monoclinic zirconium dioxide, pair made of a nitrogen dopant on an oxygen site and an yttrium dopant on a zirconium site (N_O–Y_Zr), charge +3, spin 1/2, on the O site with 3 Zr at a mean 2.09 Å, about C1 symmetry, nucleus: Zr with 7 O at 2.02 to 2.35 Å, 3.15 Å from the atom with the most spin | PBEsol on HSE06 geometries | ⁹¹Zr quadrupole coupling constant CQ -37.4 MHz | Voronoi spin population of the atom 0.014 electrons
orthorhombic Pca2_1 Hf0.5Zr0.5O2 with Al and Ti on 6.25% and 3.12% of the cation sites and compensating V_O on 1.56% of the O sites, stress-free, one quasi-random Zr15Hf14Al2TiO63 cell, single domain, axis 1 the long one and 3 along the polarization as counted from fluorite | DFT (LDA) (remark: not checked against measurements; uncertain, as one strain is very soft) | piezoelectric modulus d33 -2.2 pm/V | piezoelectric modulus d31 -1.4 pm/V | piezoelectric modulus d32 -2.4 pm/V | piezoelectric modulus d15 -1.7 pm/V | piezoelectric modulus d24 13.5 pm/V
single N adatom on clean MgO(100) | DFT (PBEsol) (remark: the same calculation in r2SCAN+rVV10 missed its lab check on barriers; the saddle is unconfirmed; assumes that the spin changes freely along the path) | Ed (hopping, easiest direction) 1.272 eV
Pd (Fm-3m), In on Pd's site at the 1/2⟨110⟩ edge dislocation, Burgers vector 1/2⟨110⟩, line along ⟨112⟩, glide plane (111), one defect per 9.5 Å of line | RPBE on PBEsol geometries (remark: the same calculation in r2SCAN missed its lab check in other metals) | dislocation binding energy Eb (Eb > 0 means attraction) 0.14 eV
the reaction SiCH3* → CH3* + Si* on Si-terminated NbSi2(10-12) precovered with 9.8 C per nm², 1.53 nm² cell | harmonic transition-state theory on RPBE//rev-vdW-DF2 (remark: the surface itself rearranges; the layer rearranges into a lower form than its reference; the layer has a lower arrangement that the search missed; counts from the reactant's rearranged layer; the top may be too high, as its layer is in a higher form than the reactant's; the search may have missed a lower arrangement of the layer; may include a further rebuilding of the surface; the layer is metastable) | log₁₀ of the forward rate constant kf (s⁻¹) at 200 °C -5.7 | log₁₀ of the forward rate constant kf (s⁻¹) at 300 °C -2.5 | log₁₀ of the forward rate constant kf (s⁻¹) at 400 °C -0.3
third intermediate in the aqueous cleavage of the Si-Si bond of SiF3-SiH3 (a cluster model of silicon) by F⁻ with NH4⁺, 3 further explicit waters, etchant at 1 mol/L, its parts already together, associative path; at this point: with the bond broken and a new group on the center | B3LYP-D4/C-PCM | interatomic distance r(Si-Si) for the bond to the departing group 6.039 angstrom | new-bond length d(Si–O) 1.705 angstrom | angle between the newly bound group and the leaving group at the reaction center 9 degrees
bare NiSi(010), in the setting Pnma, whose b is the shortest axis, intact adsorbed AlHMe2, coverage 0.89 per nm² | r²SCAN on r²SCAN+rVV10 geometries (remark: the thin slab distorts; the surface is metastable, as it has a lower form; partly dissociated, with a bond stretched by over 18%; at best metastable, as a reacted form is lower) | post-adsorption work function φ 4.60 eV
bare (1-102) surface of α-Al2O3, C atom (bonded to H and 2 C) of intact adsorbed acetylacetone (enol), coverage 0.82 per nm² | PBEsol ΔSCF on r²SCAN+rVV10 geometries (remark: at best metastable, as a reacted form is lower) | EB(C 1s) (adsorbate-free surface E_vac = 0, calibrated to one experimental line) 290.85 eV
amorphous oxide with a metal composition of In:Ga:Zn = 1:2:1, O atom (neighbours Ga at 1.87 Å (which has 4 O), Zn at 2.08 Å (4 O), In at 2.18 Å (6 O), In at 2.40 Å (6 O); 2.6 Å from the defect) at an O vacancy (charge +2; the missing O was bonded to 1 In and 2 Ga; nearest metals In at 2.4 Å, Ga at 2.4 Å, Zn at 2.7 Å, Zn at 2.8 Å and Zn at 3.0 Å), 1 eV broadening, energy scale calibrated to ZnO's measured peak | r²SCAN with a full core hole (remark: not checked against measurements; a learned potential made the glass) | σ_peak (O K-edge absorption, 1st of 2 peaks) 1.21 Mb | oxygen K-edge photoabsorption cross section at peak 2 of 2 0.93 Mb
clean (10-10) facet of GaN, ordered monolayer of the phosphonic acid C4H11O3P (R-PO(OH)2 → RPO3H* + H*, R = butyl, H* on a surface anion) | rev-vdW-DF2 (remark: this kind of calculation missed its lab check; at one density or more, protons moved, so the layer isn't quite the equation's product) | grafting density giving the lowest per-molecule energy (of 2.43, 3.04 and 4.06) 3.04 molecules/nm²
amorphous gallium zinc oxide (2:1 Ga:Zn) with one O replaced by N, at an O site originally bonded to Ga at 1.94 Å, Zn at 1.97 Å, Zn at 1.98 Å, Ga at 2.13 Å | HISS (remark: a learned potential made the glass; not checked against measurements, and a related check on crystals missed; a single hole may be bound too weakly; one site in one model; includes a lasting rearrangement of the glass) | (1+/0) donor level below the conduction band 1.80 eV | (1+/0) donor level above the valence band 2.21 eV
the reaction Al(CH3)3* → Al(CH3)2* + CH3* on Al/Ir-terminated IrAl(110) precovered with 2.9 PF3 per nm², 1.02 nm² cell | r²SCAN+rVV10//rev-vdW-DF2 (remark: the same calculation in rev-vdW-DF2 missed its lab check on clean surfaces' barriers; a bond is so stretched that an adsorbate may be little more than its pieces; no saddle, as the path falls straight to the products) | peak energy of the proposed pathway relative to the adsorbed products at infinite separation 0.59 eV
clean Rh(111), ordered monolayer of the phosphonic acid C4H11O3P (R-PO(OH)2 → RPO3H* + ½ H2, R = butyl), 3.22 molecules per nm², 1 per cell | rev-vdW-DF2 (remark: this kind of calculation missed its lab check; such tilts were far too large) | tail tilt angle θ from the surface normal 66 degrees
excess hydrogen atom in a-TaC, in one cell, at the most stable site, with nearby atoms Ta 2.04, Ta 2.08, Ta 2.22, Ta 2.48 Å away | DFT (r2SCAN) (remark: a learned potential made the glass) | lowest of the three H vibrational frequencies with host atoms fixed 662 cm-1 | second-highest of the three vibrational frequencies of H in the frozen host 1060 cm-1 | frequency of the highest of three localized H vibrations with the host held fixed 1121 cm-1
gas-phase dissociation Ga(NH2)(NHtBu)2 → Ga(NH2)(NHtBu) + NHtBu | B2GP-PLYP-D3(BJ)//ωB97X-D3(BJ) (remark: not checked against measurements) | BDE(0 K) 3.60 eV
Pca2₁ ZrO2 with Al on 6.25% and Ta on 6.25% of the cation sites, (001) film at -2% biaxial strain, one quasi-random Zr28Al2Ta2O64 cell, uniform polarization reversal with the polar and spacer layers swapping roles | HSE06 on r²SCAN+rVV10 geometries (remark: not checked against measurements) | ferroelectric switching barrier 44.5 meV per formula unit
glassy GeSe2, reaction Ge-Se + HF → Ge-F + H-Se of one molecule with one Ge-Se bond, at one 2.44 Å bond picked for a low transition state, with the attacked Ge bonded to 2 Se, and the leaving Se to 2 Ge at an angle of 94° to the bond, at the transition state | r²SCAN+rVV10 (remark: a learned potential made the glass; the attacked bond doesn't fully break) | imaginary-mode wavenumber with the rest of the host held rigid 580 cm-1 | distance of the departing selenium atom from the attacked germanium atom 2.64 angstrom | r(Ge_attacked–F_molecule) 2.01 angstrom | distance between the attacking molecule's fluorine and the transferring hydrogen 1.32 angstrom | d(Se_leaving–H_transferred) 1.63 angstrom
quartz (silicon dioxide) (#154), pair made of an aluminum dopant on a silicon site and a tin dopant on a silicon site (Al_Si–Sn_Si), charge 0, spin 1/2, about C1 symmetry, nucleus: O with 1 Si at 1.59 Å and 1 Al at 1.69 Å, 2.67 Å from the atom with the most spin | hybrid DFT (HSE06) (remark: HSE06, which gave the structure, may spread the hole too far) | isotropic hyperfine interaction with the oxygen-17 nucleus -1.85 MHz | anisotropic ¹⁷O hyperfine coupling constant b (A∥ = a + 2b) -7.76 MHz | ¹⁷O quadrupolar coupling constant CQ -3.55 MHz | EFG asymmetry parameter η 0.42 | Voronoi spin population of the atom 0.043 electrons | spin-up minus spin-down s occupation in the atom's PAW sphere 0.001 electrons
IGZO (#10), rhenium dopant on a gallium site (Re_Ga), Ga and Zn ordered in rows, charge +1, spin 3/2, about C1 symmetry, nucleus: Ga with 5 O at 1.85 to 2.21 Å, 3.5 Å from the atom with the most spin | r²SCAN on HSE06 geometries (remark: the isotropic part lacks core polarization; in a test radical the isotropic part was over 25% off the all-electron value) | ⁶⁹Ga isotropic hyperfine coupling 97.3 MHz | ⁶⁹Ga anisotropic hyperfine parameter b (A∥ = a + 2b) 2.62 MHz
diamond(111), with one H on each top C atom, Hf atom (in C6H18HfN3; bonded to 3 N, and to C of the surface) of the adsorbed product of the step C-H* + Hf(NMe2)4 → C-Hf(NMe2)3* + HNMe2, coverage 1.14 per nm² | PBEsol ΔSCF on r²SCAN+rVV10 geometries (remark: not checked against measurements; the product may have lower forms; less sure, as electrons probably drifted into a level that the hole pulls down; less sure for a transition metal in a compound) | Hf 4f7/2 BE shift vs. Hf coordinated by 4 N in a free TDMAH molecule -0.22 eV
one Ti adatom at the A step of Re(0001), the step with a square microfacet | r²SCAN+rVV10 | step attachment energy at the ascending step edge, relative to the terrace (negative if bound to the step) -1.015 eV
H_i defect in amorphous In-Si oxide, cation ratio In:Si = 5:1 | HSE06 (relaxed in HSE06) (remark: a learned potential made the glass; not checked against measurements; the RPA puts such levels lower in energy; some of its traps are shallow in r2SCAN, and may ionise in a larger cell) | standard deviation over sites of the Fermi level at which charge states +1 and -1 have equal formation energy 0.18 eV | standard deviation of the (+1/-1) charge transition level over sites, after any downhill hop in each charge state 0.19 eV
zinc-blende gallium(III) phosphide, nickel dopant on a gallium site (Ni_Ga), net spin 2 μB at charge -1 and 1 μB at charge -2 | DD-r²SCAN | (1-/2-) double acceptor level above the valence band 1.71 eV | (1-/2-) double acceptor level below the conduction band 0.64 eV; vs measured: GaP (F-43m): defect level above the valence band 1.55 eV (for Ni, double acceptor (-/=)), defect level below the conduction band 0.82 eV (for Ni, second acceptor, substitutional, DLTS and transient capacitance)
amorphous indium zinc oxide with an atomic In:Zn ratio of 1:5, Zn atom (bonded to 3 O; to 4 O without the defect; 2.51 Å from the defect) at an O vacancy (charge 0; the missing O was bonded to 1 In and 3 Zn; nearest metals In at 2.1 Å, Zn at 2.2 Å, Zn at 2.5 Å, Zn at 2.7 Å and Zn at 3.1 Å) | DFT (r2SCAN) (remark: such values missed their lab check; a learned potential made the glass; it may ionize in a larger cell) | ⁶⁷Zn NMR quadrupolar coupling parameter C_Q 54.7 MHz | EFG asymmetry parameter η 0.10